r2SCAN + defect scattering theory run on YSi (Cmcm), interstitial N next to a vacancy of Y, in a hole beside the vacant site (remark: not checked against measurements; probably only metastable against splitting into two defects) finished: direction-averaged residual resistivity per atomic percent in the dilute limit = 81.5 μΩ cm per at.%, dρ_0,a/dc (c → 0) = 144 μΩ cm per at.%, residual resistivity increase per at.% of defects along [010], dilute limit = 80.9 μΩ cm per at.%, c-axis residual resistivity per atomic percent in the dilute limit = 19.9 μΩ cm per at.%
PBEsol + defect scattering theory run on Al₈Mo₃ (C2/m), complex formed by an Al vacancy and C in an interstitial position, Al(4i) vacancy, first neighbor Mo at 2.55 Å, β = 101° (remark: not checked against measurements; only the initial slope, as a whole at.% may add far less; may not be converged with the cell's size) finished: direction-averaged residual resistivity per atomic percent in the dilute limit = 1750 μΩ cm per at.%
RPBE + defect scattering theory run on LiAl (Fd-3m), rearranged defect that replaces one Al with C (remark: not checked against measurements; may depend on the cell's size) finished: specific residual resistivity (dilute limit) = 176 μΩ cm per at.%
PBEsol + defect scattering theory run on Al6Re (Cmcm), interstitial N next to a vacancy of Re (remark: not checked against measurements; only the initial slope, as a whole at.% may add far less; another form has nearly the same energy) finished: direction-averaged residual resistivity per atomic percent in the dilute limit = 146 μΩ cm per at.%
PBEsol + defect scattering theory run on TiSi (Pnma), interstitial B next to a vacancy of Ti (remark: not checked against measurements; only the initial slope, as a whole at.% may add far less; only metastable, as the same atoms are lower as a pair) finished: direction-averaged residual resistivity per atomic percent in the dilute limit = 56.3 μΩ cm per at.%
PBEsol + defect scattering theory run on Al₃Pd₂ (P3̄m1), N in an interstitial position, displacing one Pd atom from its lattice site (remark: not checked against measurements; less reliable, as a host atom has left its site) finished: direction-averaged residual resistivity per atomic percent in the dilute limit = 32.8 μΩ cm per at.%
RPBE + defect scattering theory run on Al3Li (Pm-3m), interstitial O next to a vacancy of Li (remark: not checked against measurements; probably only metastable against splitting into two defects) finished: specific residual resistivity (dilute limit) = 7.39 μΩ cm per at.%